Simulation summary

Crystal & Symmetry & System & Theory & Result \\
\hline
stishovite (silica) & - & neutral interstitial O, 24-atom cell, Si-rich & PBEsol & formation energy 9.53 eV \\
Ti₃TaSi₈ & Cm, #8 & - & r2SCAN & electronic DOS in a window of about ±0.4 eV centered on the Fermi energy 0.312 states/eV per atom \\